Formula, Case, Functional, Remark, Result
Ge dangling bond backed by two Si and one Ge near the interface of SiO2 on relaxed Si0.5Ge0.5(001), "0.9 Å into the Si0.5Ge0.5 from interface 1, total charge 0, reaction: Ge-H + H′2 → Ge-H′ + HH′", HSE06 + transition-state theory with a kT/h prefactor, one path at one site in one model; HSE06 and r2SCAN have different tops; this method missed its lab check, log10 of the zero-point-corrected forward rate per second (at 125 °C) -22.4; log10 of the zero-point-corrected forward rate per second (at 400 °C) -7.7; log10 of the zero-point-corrected reverse rate per second (at 125 °C) -22.4; log10 of the zero-point-corrected reverse rate per second (at 400 °C) -7.7
intact Si-O bond near the HfSiO4/Si interface on the (001) face, "0.1 Å into the Si from interface 1, the upper (001) face of Si against HfSiO4, total charge 0, reaction: Si-O + HF → Si-F + H-O", RPBE + transition-state theory with a kT/h prefactor, one path at one site in one model; no saddle lies above both ends; not checked against measurements, log10 of the zero-point-corrected forward rate per second (at 125 °C) -8.7; log10 of the zero-point-corrected forward rate per second (at 400 °C) 0.3
"O-vacancy defect near the SiO2/Si(001) interface, structure 3", "0.1 Å into the amorphous SiO2 from interface 1, total charge 0, reaction: Si-Si + NH3 → Si-NH2 + H-Si", r²SCAN+rVV10 + transition-state theory with a kT/h prefactor, one path at one site in one model; the bonds that change differ from those named; not checked against measurements, log10 of the zero-point-corrected forward rate per second (at 125 °C) -7.1; log10 of the zero-point-corrected forward rate per second (at 400 °C) 1.3; log10 of the zero-point-corrected reverse rate per second (at 125 °C) -13.4; log10 of the zero-point-corrected reverse rate per second (at 400 °C) -2.4
O vacancy near the interface of SiO2 on Si0.75Ge0.25(001) strained to Si, "0.9 Å into the Si0.75Ge0.25 from interface 1, total charge 0, reaction: Si-Si + HCl → Si-Cl + H-Si", HSE06 + transition-state theory with a kT/h prefactor, "one path at one site in one model; more than one step, with one saddle converged; not checked against measurements", log10 of the zero-point-corrected forward rate per second (at 125 °C) 5.8; log10 of the zero-point-corrected forward rate per second (at 400 °C) 8.9; log10 of the zero-point-corrected reverse rate per second (at 125 °C) -8.4; log10 of the zero-point-corrected reverse rate per second (at 400 °C) 0.5